[r2SCAN meta-GGA] amorphous phase of In-Ga-Zn-O with 5:1:6 cation stoichiometry, O atom (neighbours Zn at 1.99 Å (which has 4 O), Zn at 2.02 Å (4 O), In at 2.11 Å (3 O), In at 2.19 Å (6 O); 3.36 Å from the defect) at an O vacancy holding one H (charge 0; as H on metal; the missing O was bonded to 2 In and 2 Zn; nearest metals In at 1.7 Å, In at 2.1 Å, Zn at 2.5 Å, Zn at 2.7 Å and Zn at 2.9 Å) (remark: a learned potential made the glass; it may ionize in a larger cell; this form is never the stable one in HSE06): net s spin on the atom (in its PAW sphere) = 0.005 electrons, net p spin on the atom (in its PAW sphere) = 0.056 electrons
[r2SCAN molecular dynamics] clean Al(110) surface after addition of 6.7 Br/nm², recoil ejection of AlBr from the surface, single trajectory, E_recoil = 3.651 eV, whole-group kick of AlBr (shared ligands counted) outward along the normal, 7 Al-Al + 1 Al-Br + 1 Br-Al anchoring bonds, Al depth 2.24 Å below the highest atom, 0.90 nm² cell at 0 K: magnetic moment within the AlBr's atomic spheres (at 22.71 fs) = 0.00 μB, magnetic moment within the AlBr's atomic spheres (at 46.06 fs) = 0.00 μB, magnetic moment within the AlBr's atomic spheres (at 71.76 fs) = 0.00 μB, magnetic moment within the AlBr's atomic spheres (at 102.48 fs) = 0.00 μB, magnetic moment within the AlBr's atomic spheres (at 129.75 fs) = 0.00 μB, magnetic moment within the AlBr's atomic spheres (at 160.92 fs) = 0.00 μB
[r2SCAN+rVV10//rev-vdW-DF2] elementary step H2* → 2 H* on the Si-terminated (111) surface of NiSi2 bearing 7.8 preadsorbed Cl per nm², surface cell area 1.15 nm² (remark: not checked against measurements): reaction energy (each species adsorbed separately) = 0.22 eV
[RPBE on r2SCAN geometries] initially clean buckled-dimer Si(100)-p(2×2) with 13.5 F atoms added per nm², one impact of a neutral 50 eV Ar atom, incident along the normal, on a line that passes 1.99 Å from F 0.9 Å above the top and 1.23 Å from F 0.2 Å below the top, slab at 0 K, at the moment of the greatest force on the projectile (remark: not checked against measurements; one trajectory, not a mean): potential energy (relative to the slab at rest and the projectile far away) = 9.72 eV